Computed values

We ran HISS on an aluminum substitutional on hafnium ($\mathrm{Al_{Hf}}$) in hafnium zirconium oxide HfZrO$_4$ (Pc, #7) (total magnetic moment 1 μB for q = 0 and 0 μB for q = -1) (remark: the same atoms are lower as another defect; such values missed their lab check) and found that its vertical optical emission energy, conduction band to defect, charge 0 before capture is 3.25 eV and its vertical photoionisation energy for electron release from charge state -1 is 6.44 eV.

We ran DD-r²SCAN on an interstitial ruthenium atom ($\mathrm{Ru_{i}}$) in 4H-SiC (spin-polarized, total moment 1 μB at charge state +1 and 0 μB at charge state 0, not the lowest-energy structure but a metastable one at charge state 0) (remark: one charge is never the lowest (negative U); a lower electronic state was found; such values missed their lab check) and found that its vertical optical emission energy, conduction band to defect, charge +1 before capture is 0.11 eV, its vertical photoionisation energy for electron release from charge state 0 is 1.55 eV, its vertical emission energy for radiative hole capture at charge state 0 is 1.95 eV and its vertical optical transition energy for hole ionization at q = +1 is 3.39 eV.

When a carbon substitutional on lanthanum ($\mathrm{C_{La}}$) in A-type La$_2$O$_3$ (spin-polarized, total moment 0 μB at charge state -1 and 1 μB at charge state -2, not the lowest-energy structure but a metastable one at charge state -1) is calculated with HISS (remark: it has rearranged away from the named sites; one charge is never the lowest (negative U); the same atoms are lower as another defect; the host also self-traps holes; such values missed their lab check), the vertical emission energy for radiative hole capture at charge state -2 is 3.49 eV.

When P on Ge's site next to a vacancy of Si in zinc-blende SiGe (F-43m) (an ordered alloy, net spin 1 μB at charge 0 and 2 μB at charge -1) is calculated with hybrid DFT (HSE06) (remark: the spin is unsure; such energies were too low in their lab check), the vertical optical emission energy, conduction band to defect, charge 0 before capture is 0.45 eV, the vertical photoionisation energy for electron release from charge state -1 is 0.77 eV, the vertical emission energy for radiative hole capture at charge state -1 is 0.32 eV and the vertical optical transition energy for hole ionization at q = 0 is 0.65 eV.

When an osmium substitutional on titanium ($\mathrm{Os_{Ti}}$) in rutile TiO$_2$ (total magnetic moment 3 μB for q = +1 and 2 μB for q = 0) is calculated with HISS (remark: depends on the cell's size; the host also self-traps holes; such values missed their lab check), the vertical emission energy for radiative hole capture at charge state 0 is 1.80 eV and the vertical optical transition energy for hole ionization at q = +1 is 3.69 eV.

When a tin substitutional on gallium complexed with a tungsten substitutional on indium ($\mathrm{Sn_{Ga}}$–$\mathrm{W_{In}}$) in indium gallium zinc oxide InGaZnO$_4$ (P2/m, #10) (cations ordered, In site, first shell of 6 O with mean distance 2.19 Å, m$_{tot}$ = 1 μB at q = +3 and 2 μB at q = +2) is calculated with DD-r²SCAN (remark: the same atoms are lower as another defect; the pair isn't bound at some charges; such values missed their lab check), the vertical optical emission energy, conduction band to defect, charge +3 before capture is 0.29 eV, the vertical photoionisation energy for electron release from charge state +2 is 2.36 eV, the vertical emission energy for radiative hole capture at charge state +2 is 1.72 eV and the vertical optical transition energy for hole ionization at q = +3 is 3.80 eV.

We ran DFT (r2SCAN) on a calcium vacancy ($\mathrm{V_{Ca}}$) in calcium fluoride CaF$_2$ (Fm-3m, #225) (total magnetic moment 1 μB for q = +1 and 0 μB for q = 0) (remark: a lower electronic state was found; such energies were too low in their lab check) and found that its vertical optical emission energy, conduction band to defect, charge +1 before capture is 4.92 eV and its vertical optical transition energy for hole ionization at q = +1 is 3.11 eV.

When Ge on Ga's site next to Mn on Ga's site in wurtzite GaN (P63mc) (net spin 3 μB at charge +2 and 4 μB at charge +1) is calculated with HISS (remark: the pair isn't bound at some charges; such values missed their lab check), the vertical optical emission energy, conduction band to defect, charge +2 before capture is 2.87 eV and the vertical optical transition energy for hole ionization at q = +2 is 1.19 eV.

We ran DD-r²SCAN on a nitrogen substitutional on oxygen complexed with an interstitial hydrogen atom ($\mathrm{N_{O}}$–$\mathrm{H_{i}}$) in bixbyite In$_2$O$_3$ (spin-polarized, total moment 1 μB at charge state +1 and 0 μB at charge state 0, not the lowest-energy structure but a metastable one at charge state 0) (remark: one charge is never the lowest (negative U); such values missed their lab check) and found that its vertical optical emission energy, conduction band to defect, charge +1 before capture is 0.16 eV and its vertical photoionisation energy for electron release from charge state 0 is 2.43 eV.

We ran DFT (r2SCAN) on interstitial oxygen ($\mathrm{O_{i}}$) in beta-Ga$_2$O$_3$ (C2/m, #12) (total magnetic moment 1 μB for q = +1 and 0 μB for q = 0) (remark: such energies were too low in their lab check) and found that its vertical optical emission energy, conduction band to defect, charge +1 before capture is 0.87 eV.

We ran DD-r²SCAN on B on Si's site next to Si on N's site in beta-Si3N4 (P63/m) (on the N site with 3 Si neighbours at a mean 1.73 Å, net spin 1 μB at charge +1 and 0 μB at charge 0) (remark: the same atoms are lower as another defect; such values missed their lab check) and found that its vertical optical emission energy, conduction band to defect, charge +1 before capture is 3.52 eV, its vertical photoionisation energy for electron release from charge state 0 is 5.71 eV, its vertical emission energy for radiative hole capture at charge state 0 is 1.24 eV and its vertical optical transition energy for hole ionization at q = +1 is 3.43 eV.

We ran hybrid DFT (HSE06) on a substitutional gallium dopant complexed with a substitutional gallium dopant ($\mathrm{Ga_{Si}}$–$\mathrm{Ga_{Si}}$) in Si (total magnetic moment 0 μB for q = 0 and 1 μB for q = -1) (remark: such energies were too low in their lab check) and found that its vertical optical emission energy, conduction band to defect, charge 0 before capture is 0.25 eV, its vertical photoionisation energy for electron release from charge state -1 is 0.83 eV, its vertical emission energy for radiative hole capture at charge state -1 is 0.31 eV and its vertical optical transition energy for hole ionization at q = 0 is 0.89 eV.

We ran DD-r²SCAN on a sulfur vacancy ($\mathrm{V_{S}}$) in zinc-blende ZnS (total magnetic moment 0 μB for q = +2 and 1 μB for q = +1) (remark: one charge is never the lowest (negative U); such values missed their lab check) and found that its vertical optical emission energy, conduction band to defect, charge +2 before capture is 0.69 eV, its vertical photoionisation energy for electron release from charge state +1 is 2.74 eV, its vertical emission energy for radiative hole capture at charge state +1 is 1.20 eV and its vertical optical transition energy for hole ionization at q = +2 is 3.24 eV.

When Au on Ti's site in tetragonal SrTiO3 (I4/mcm) (net spin 1 μB at charge 0 and 0 μB at charge -1) is calculated with HISS (remark: one charge is never the lowest (negative U); depends on the cell's size; may include a distortion of the host itself; such values missed their lab check), the vertical optical emission energy, conduction band to defect, charge 0 before capture is 0.50 eV, the vertical photoionisation energy for electron release from charge state -1 is 3.21 eV, the vertical emission energy for radiative hole capture at charge state -1 is 0.84 eV and the vertical optical transition energy for hole ionization at q = 0 is 3.56 eV.

When a copper substitutional on aluminum ($\mathrm{Cu_{Al}}$) in rhombohedral perovskite LaAlO$_3$ (total magnetic moment 1 μB for q = +1 and 2 μB for q = 0) is calculated with DD-r²SCAN (remark: such values missed their lab check), the vertical optical emission energy, conduction band to defect, charge +1 before capture is 4.97 eV and the vertical optical transition energy for hole ionization at q = +1 is 1.28 eV.

We ran HISS on a silicon substitutional on aluminum complexed with an aluminum vacancy ($\mathrm{Si_{Al}}$–$\mathrm{V_{Al}}$) in aluminum nitride AlN (spin-polarized, total moment 1 μB at charge state -1 and 0 μB at charge state -2, not the lowest-energy structure but a metastable one at charge state -1) (remark: such values missed their lab check) and found that its vertical optical emission energy, conduction band to defect, charge -1 before capture is 2.68 eV, its vertical photoionisation energy for electron release from charge state -2 is 4.52 eV, its vertical emission energy for radiative hole capture at charge state -2 is 2.10 eV and its vertical optical transition energy for hole ionization at q = -1 is 3.94 eV.

When a scandium substitutional on hafnium ($\mathrm{Sc_{Hf}}$) in hafnon (HfSiO$_4$) (total magnetic moment 1 μB for q = 0 and 0 μB for q = -1) is calculated with hybrid DFT (HSE06) (remark: the same atoms are lower as another defect; such energies were too low in their lab check), the vertical optical emission energy, conduction band to defect, charge 0 before capture is 5.39 eV and the vertical optical transition energy for hole ionization at q = 0 is 1.85 eV.

When a carbon substitutional on oxygen ($\mathrm{C_{O}}$) in baddeleyite (ZrO$_2$) (4-coordinate O site, mean O–Zr bond length 2.21 Å, spin-only moments 1 μB (charge -1) and 0 μB (charge -2)) is calculated with hybrid DFT (HSE06) (remark: one charge is never the lowest (negative U); the host also self-traps holes; such energies were too low in their lab check), the vertical emission energy for radiative hole capture at charge state -2 is 1.86 eV and the vertical optical transition energy for hole ionization at q = -1 is 3.73 eV.

When Mg on C's site next to a vacancy of C in C (Fd-3m) (net spin 0 μB at charge 0 and 1 μB at charge -1, in a metastable form at charge -1) is calculated with DD-r²SCAN (remark: may be a broken-symmetry spin state; such values missed their lab check), the vertical optical emission energy, conduction band to defect, charge 0 before capture is 2.89 eV, the vertical photoionisation energy for electron release from charge state -1 is 3.24 eV, the vertical emission energy for radiative hole capture at charge state -1 is 2.35 eV and the vertical optical transition energy for hole ionization at q = 0 is 2.69 eV.

When interstitial H in zinc-blende GaP (F-43m) (net spin 1 μB at charge 0 and 0 μB at charge -1, in a metastable form at charge -1) is calculated with HISS (remark: one charge is never the lowest (negative U); such values missed their lab check), the vertical optical emission energy, conduction band to defect, charge 0 before capture is 0.36 eV, the vertical photoionisation energy for electron release from charge state -1 is 0.93 eV, the vertical emission energy for radiative hole capture at charge state -1 is 1.61 eV and the vertical optical transition energy for hole ionization at q = 0 is 2.19 eV.

When N on O's site in cubic Sc2O3 (Ia-3) (net spin 1 μB at charge +2 and 0 μB at charge +1) is calculated with hybrid DFT (HSE06) (remark: such energies were too low in their lab check), the vertical optical emission energy, conduction band to defect, charge +2 before capture is 2.52 eV, the vertical photoionisation energy for electron release from charge state +1 is 5.19 eV, the vertical emission energy for radiative hole capture at charge state +1 is 0.52 eV and the vertical optical transition energy for hole ionization at q = +2 is 3.19 eV.

We ran DD-r²SCAN on a fluorine substitutional on oxygen complexed with an indium substitutional on hafnium ($\mathrm{F_{O}}$–$\mathrm{In_{Hf}}$) in monoclinic HfO$_2$ (3-coordinate O site, mean O–Hf bond length 2.08 Å, spin-only moments 1 μB (charge +1) and 0 μB (charge 0)) (remark: such values missed their lab check) and found that its vertical optical emission energy, conduction band to defect, charge +1 before capture is 4.40 eV.

When a zirconium substitutional on yttrium ($\mathrm{Zr_{Y}}$) in cubic Y$_2$O$_3$ (Ia-3, #206) (Y site in a shell of 6 O, mean radius 2.28 Å, charge states +1 and 0 with net moments of 0 μB and 1 μB respectively, the +1 state being metastable) is calculated with hybrid DFT (HSE06) (remark: the host also self-traps holes; such energies were too low in their lab check), the vertical emission energy for radiative hole capture at charge state 0 is 3.82 eV.

When a zinc substitutional on aluminum ($\mathrm{Zn_{Al}}$) in sapphire (Al$_2$O$_3$) (total magnetic moment 2 μB for q = +1 and 1 μB for q = 0) is calculated with DFT (r2SCAN) (remark: such energies were too low in their lab check), the vertical optical emission energy, conduction band to defect, charge +1 before capture is 6.30 eV and the vertical optical transition energy for hole ionization at q = +1 is 0.85 eV.

When a germanium substitutional on zinc ($\mathrm{Ge_{Zn}}$) in zinc telluride ZnTe (total magnetic moment 1 μB for q = +1 and 0 μB for q = 0) is calculated with DFT (r2SCAN) (remark: such energies were too low in their lab check), the vertical optical emission energy, conduction band to defect, charge +1 before capture is 0.98 eV, the vertical photoionisation energy for electron release from charge state 0 is 1.43 eV, the vertical emission energy for radiative hole capture at charge state 0 is 0.37 eV and the vertical optical transition energy for hole ionization at q = +1 is 0.82 eV.

We ran HISS on a niobium substitutional on gallium ($\mathrm{Nb_{Ga}}$) in gallium arsenide GaAs (total magnetic moment 1 μB for q = +1 and 2 μB for q = 0) (remark: such values missed their lab check) and found that its vertical optical emission energy, conduction band to defect, charge +1 before capture is 1.34 eV, its vertical photoionisation energy for electron release from charge state 0 is 1.58 eV, its vertical emission energy for radiative hole capture at charge state 0 is 0.14 eV and its vertical optical transition energy for hole ionization at q = +1 is 0.38 eV.

When a mercury substitutional on magnesium ($\mathrm{Hg_{Mg}}$) in magnesium oxide MgO (total magnetic moment 0 μB for q = 0 and 1 μB for q = -1) is calculated with DD-r²SCAN (remark: such values missed their lab check), the vertical optical emission energy, conduction band to defect, charge 0 before capture is 0.43 eV, the vertical photoionisation energy for electron release from charge state -1 is 3.11 eV, the vertical emission energy for radiative hole capture at charge state -1 is 5.51 eV and the vertical optical transition energy for hole ionization at q = 0 is 8.19 eV.

When a cobalt substitutional on zinc ($\mathrm{Co_{Zn}}$) in zinc oxide ZnO (total magnetic moment 4 μB for q = +1 and 3 μB for q = 0) is calculated with DD-r²SCAN (remark: such values missed their lab check), the vertical optical emission energy, conduction band to defect, charge +1 before capture is 0.96 eV, the vertical photoionisation energy for electron release from charge state 0 is 2.84 eV, the vertical emission energy for radiative hole capture at charge state 0 is 0.51 eV and the vertical optical transition energy for hole ionization at q = +1 is 2.39 eV.

We ran hybrid DFT (HSE06) on a beryllium vacancy ($\mathrm{V_{Be}}$) in wurtzite BeO (total magnetic moment 2 μB for q = 0 and 1 μB for q = -1) (remark: such energies were too low in their lab check) and found that its vertical optical emission energy, conduction band to defect, charge 0 before capture is 6.82 eV, its vertical photoionisation energy for electron release from charge state -1 is 8.70 eV, its vertical emission energy for radiative hole capture at charge state -1 is 0.86 eV and its vertical optical transition energy for hole ionization at q = 0 is 2.74 eV.

We ran DD-r²SCAN on a substitutional gallium dopant complexed with a substitutional sulfur dopant ($\mathrm{Ga_{Ge}}$–$\mathrm{S_{Ge}}$) in Ge (total magnetic moment 0 μB for q = +1 and 1 μB for q = 0) (remark: depends on the cell's size; such values missed their lab check) and found that its vertical optical emission energy, conduction band to defect, charge +1 before capture is 0.19 eV, its vertical photoionisation energy for electron release from charge state 0 is 0.26 eV, its vertical emission energy for radiative hole capture at charge state 0 is 0.45 eV and its vertical optical transition energy for hole ionization at q = +1 is 0.51 eV.